Compound; Space group; System; Functional; Remark; ΔHf [eV atom⁻¹]
trigonal YInN; P3m1, trigonal; 2/2 SL; LAK; doubtful: it includes the strain energy of another functional's geometry; -0.64